{"formula": "nickel monosilicide", "case": "(010)-oriented slab, thickness ~10 Å, Pt replacing the outermost Ni atoms", "xc": "GGA-PBEsol", "density of states within about 0.2 eV of the Fermi level [states/eV per atom]": 0.286}